Computed values

crystal; space group; system; theory; remark; result
ordered Ga0.5Al0.5Bi; P3m1; -2.4% uniaxial strain along [0001]; DFT-PBEsol; without LO-TO splitting; maximum zone-center phonon frequency (no LO-TO splitting) 288 cm-1
CoLiCsF4; P4/mmm; at 3 GPa; PET-OMat-S+D3(BJ) (machine-learned potential); -; volume 15.3 Å³ per atom
ordered Ga0.75Al0.25P0.75Sb0.25; P3m1; -; MACE-MPA-0 (machine-learned potential); -; lowest optical-branch frequency at the BZ center (negative for an imaginary mode) 50.65 cm-1
CsAs4F13; I-4; -; DFT-PBEsol; -; "lowest optical-branch frequency at the BZ center (negative for an imaginary mode) 37.73 cm-1; mean electronic dielectric constant ε∞ 2.376; directionally averaged long-wavelength refractive index 1.542; optical birefringence (extraordinary minus ordinary) 0.019"